Calculated properties

Task: estimate the MS-B86bl result for Au₂GeTe₃ [Imm2].
Answer: density of states within about 0.2 eV of the Fermi level 0.250 states/eV per atom

Q: What does mBEEF give for ordered ZrSiTe₀.₅Se₀.₅ [P4mm] ((110)-plane biaxial strain: -1%) (remark: doubtful: it relaxed to a cell whose proportions differ from the given one's by over 8%)?
A: The density of states within about 0.2 eV of the Fermi level is 0.241 states/eV per atom, the energy relative to the unstrained cell is 1.465 meV/atom and the mean in-plane stress, positive in tension is -0.978 GPa.

Task: estimate the WC result for HfPdZn₂ [F-43m].
Answer: density of states within about 0.2 eV of the Fermi level 0.389 states/eV per atom and mean Fermi velocity 4.888 10⁵ m/s

Task: estimate the DFT (PBEsol) result for β-tin [I4₁/amd] (under biaxial strain of +2.4% in the (100) plane, other dimensions fixed).
Answer: density of states within about 0.2 eV of the Fermi level 0.494 states/eV per atom, mean Fermi velocity 12.32 10⁵ m/s, Drude plasma energy (mean over directions) 8.928 eV, resistivity times mean free path, ρλ (mean over directions) 8.378 10⁻¹⁶ Ω m², energy relative to the unstrained cell 9.634 meV/atom and mean in-plane stress, positive in tension 2.366 GPa

Task: estimate the HSEsol result for W₅Ru₃ [Pm].
Answer: density of states within about 0.2 eV of the Fermi level 0.538 states/eV per atom

Q: What does HISS give for NiAuSn₄ [P4/mmm]?
A: The density of states within about 0.2 eV of the Fermi level is 0.322 states/eV per atom.

Task: estimate the optB86b-vdW result for AuAg₂Zn [I-4m2] (same cell size and shape as AuCu₂Zn).
Answer: density of states within about 0.2 eV of the Fermi level 0.256 states/eV per atom and mean Fermi velocity 12.71 10⁵ m/s

Task: estimate the DFT-LDA result for La₂PTe [P4/mmm].
Answer: density of states within about 0.2 eV of the Fermi level 0.340 states/eV per atom and mean Fermi velocity 7.767 10⁵ m/s

Task: estimate the DFT-LDA result for Ti₃VIn₂ [P4/mmm] (at 10 GPa).
Answer: density of states within about 0.2 eV of the Fermi level 0.655 states/eV per atom

Task: estimate the HSE06 hybrid DFT result for PtPd₅ [P-6m2].
Answer: density of states within about 0.2 eV of the Fermi level 1.579 states/eV per atom

Task: estimate the DFT (PBEsol) result for Mg₂Sn₃ [R-3m] (remark: doubtful).
Answer: density of states within about 0.2 eV of the Fermi level 0.491 states/eV per atom

Q: What does HSE03 give for ZrNb₃C₃ [R3m] (at 3 GPa) (remark: doubtful: the average over energy may be far from the value at the Fermi level itself, and can even change the other way)?
A: The density of states within about 0.2 eV of the Fermi level is 0.592 states/eV per atom.

Q: What does HSE06 hybrid DFT give for HfZr2TiN2 [Amm2]?
A: The density of states within about 0.2 eV of the Fermi level is 0.381 states/eV per atom.

Q: What does HISS give for Sc3Ir2In3 [P-62m] (on the lattice of Ti3Ir2In3)?
A: The density of states within about 0.2 eV of the Fermi level is 0.528 states/eV per atom.

Q: What does v2-sregTM give for Zr₃Co₂In₃ [P-62m]?
A: The density of states within about 0.2 eV of the Fermi level is 0.525 states/eV per atom.

Task: estimate the HSEsol result for LuNiGa [P-6m2].
Answer: density of states within about 0.2 eV of the Fermi level 0.548 states/eV per atom and mean Fermi velocity 5.559 10⁵ m/s

Task: estimate the optB88-vdW result for ZrTiTe6 [Pm].
Answer: density of states within about 0.2 eV of the Fermi level 0.330 states/eV per atom

Q: What does DFT (PBEsol) give for Hf4AlPC2 [P-6m2] (on the lattice of Hf4InPC2)?
A: The density of states within about 0.2 eV of the Fermi level is 0.415 states/eV per atom.

Task: estimate the r²SCAN+D3(BJ)-ATM result for ZrNbSn [I4/mmm] ((110)-plane biaxial strain: +3%).
Answer: density of states within about 0.2 eV of the Fermi level 0.551 states/eV per atom, energy relative to the unstrained cell 36.25 meV/atom and mean in-plane stress, positive in tension 8.597 GPa

Task: estimate the HSE12s result for PdNi₃Si₄ [Amm2] ((100)-plane biaxial strain: -2%).
Answer: density of states within about 0.2 eV of the Fermi level 0.202 states/eV per atom

Task: estimate the v2-sregTM result for Y2ZnGa [P4/mmm].
Answer: density of states within about 0.2 eV of the Fermi level 0.643 states/eV per atom and mean Fermi velocity 3.592 10⁵ m/s

Q: What does r2SCAN meta-GGA give for ZrTa₂NbB₄ [Pmm2]?
A: The density of states within about 0.2 eV of the Fermi level is 0.226 states/eV per atom.

Q: What does optB88-vdW give for YZr₃ [P6₃/mmc]?
A: The density of states within about 0.2 eV of the Fermi level is 0.947 states/eV per atom.

Task: estimate the r2SCAN meta-GGA result for Zr₂Au₃In₂ [R-3m].
Answer: density of states within about 0.2 eV of the Fermi level 0.607 states/eV per atom

Q: What does HSE06 hybrid DFT give for SnAuAgIn [P4₂/mmc]?
A: The density of states within about 0.2 eV of the Fermi level is 0.343 states/eV per atom.

Task: estimate the r²SCAN+SOC result for ordered Zr₂In₀.₅Ga₀.₅ [C2/m].
Answer: density of states within about 0.2 eV of the Fermi level 0.644 states/eV per atom

Q: What does WC give for Ta2GaC MAX phase [P63/mmc] (-1.2% uniaxial strain along [1-100])?
A: The density of states within about 0.2 eV of the Fermi level is 0.374 states/eV per atom.

Q: What does HSEsol+SOC give for Hf2Pd3Ag [P4mm]?
A: The density of states within about 0.2 eV of the Fermi level is 0.258 states/eV per atom.

Q: What does MS-PBEl give for Ba₂SrInO [P4/mmm]?
A: The density of states within about 0.2 eV of the Fermi level is 0.747 states/eV per atom.

Task: estimate the DFT-LDA result for AgCuIn2Bi2 [F222].
Answer: density of states within about 0.2 eV of the Fermi level 0.391 states/eV per atom

Q: What does GAM give for ordered Hf₀.₅Zr₀.₅Ni₂B₂ [Cmmm]?
A: The density of states within about 0.2 eV of the Fermi level is 0.538 states/eV per atom.

Task: estimate the optB88-vdW result for CaLiAuAl [Cmc21].
Answer: density of states within about 0.2 eV of the Fermi level 0.462 states/eV per atom